{"compound": "titanium monoselenide", "space_group": "P-6m2", "system": "(11-20) surface, t_film = 6.7 Å", "method": "HSE06", "electron affinity [eV]": 3.74}